Calculated properties

## VCrAl (P3m1), double counting: fixed, bands: r2scan, kelvin: 600
r2SCAN+DMFT at 600 K with a fixed double counting results
magnetic ions' share of the states at the poorer edge of the gap by DMFT, taken as 0 if there is no gap or a wide band sets it: 0.00 %